trigonal Bi1 Rh3 S6 in P$\bar{3}$1c (temperature: 900, bands: hse06, carriers: holes, doping: 19) was studied in AMSET without the carriers' screening of phonons (r2SCAN's bands fitted to HSE06's, with spin-orbit coupling), where its μ$_{p}$ at 900 K from AMSET equals 4 cm²/Vs, its AMSET hole mobility along the second-best axis at 900 K equals 4 cm²/Vs, its relative contribution of polar optical phonons to hole scattering in the pure crystal at 900 K equals 98 %, its polar optical phonon scattering rate of holes in the pure crystal at 900 K equals 233.0 per ps, its AMSET carrier mobility at a p-type doping level of 10¹⁹ cm⁻³ and T = 900 K equals 4 cm²/Vs and its AMSET-predicted p-type electrical conductivity at a carrier density of 10¹⁹ cm⁻³ and T = 900 K equals 8 S/cm.